Simulation summary

Compound	Symmetry	Case	Method	Remark	Result	measured
orthorhombic Pca2_1 ZrO$_2$ with Y and Ti on 6.25% and 3.12% of the cation sites and compensating V_O on 1.56% of the O sites	-	cell and ions relaxed to zero stress, single Zr$_{29}$Y$_2$TiO$_{63}$ SQS cell	DFT (LDA)	not checked against measurements	a lattice parameter 5.206 Å; b-axis lattice constant 5.035 Å; cell parameter c 5.055 Å	-
w-Al$_{0.75}$Sc$_{0.25}$N:Ga with Ga at 8.33% of cation sites	-	(0001) growth plane, +1% biaxial strain, disorder represented by a single quasi-random Al$_{32}$Sc$_{12}$Ga$_4$N$_{48}$ supercell	DFT (LDA)	not checked against measurements	a lattice parameter 3.236 Å; cell parameter c 4.915 Å	-
w-GaN:Sc with Sc at 16.7% of cation sites	-	cell and ions relaxed to zero stress, single Ga$_{40}$Sc$_8$N$_{48}$ SQS cell	DFT-PBEsol	-	a lattice parameter 3.238 Å; cell parameter c 5.202 Å	-
Pca2₁ ZrO$_2$ with 12.5% Fe on cation sites, compensated by vacancies on 3.12% of O sites	-	cell and ions relaxed to zero stress, single Zr$_{28}$Fe$_4$O$_{62}$ SQS cell	DFT-r2SCAN	not checked against measurements	a lattice parameter 5.281 Å; b-axis lattice constant 5.057 Å; cell parameter c 5.094 Å	-
TiO$_2$ (rutile)	-	coherent (001) epitaxy on RuO$_2$, film space group P42/mnm, axes as in ideal rutile, chosen so that a ≤ b	DFT (LDA)	not checked against measurements	unit cell parameter a 4.430 Å; b-axis length 4.430 Å; unit-cell edge length c 2.977 Å; volume per f.u. 29.21 Å3	-
ZB Zn$_{0.67}$Mg$_{0.33}$O containing 8.33% strontium (cation basis)	-	cell and ions relaxed to zero stress, single Zn$_{28}$Mg$_{16}$Sr$_4$O$_{48}$ SQS cell	r²SCAN+rVV10	not checked against measurements	a lattice parameter 4.613 Å	-
CaIn	Pm$\bar{3}$m	-	RPBE	the lattice has imaginary phonons at 295 K in one or more functionals	unit-cell parameter a 3.928 Å	a = 3.856 Å (CsCl type)
Ca-Ti co-doped h-BN-like GaN (4.17% Ca, 4.17% Ti of cation sites), constrained to be planar	-	cell and ions relaxed to zero stress, single Ga$_{44}$Ca$_2$Ti$_2$N$_{48}$ SQS cell	DFT-PBEsol	not checked against measurements	a lattice parameter 3.344 Å; cell parameter c 4.677 Å	-